PBE run on NiSiV (F-43m, #216), +2.25% shear deformation between [001] and [110] finished: magnetic moment = 0.31 μB/atom
PBE run on C2FV3 (P-4m2, #115), in the Ti3C2F lattice finished: magnetic moment = 0.33 μB/atom
r2SCAN run on rock-salt MnS, in the CdS lattice finished: magnetic moment = 2.50 μB/atom
PBE run on CaO2RuSe (P4/mmm, #123), in the CaRuO2S lattice (remark: doubtful) finished: magnetic moment = 0.09 μB/atom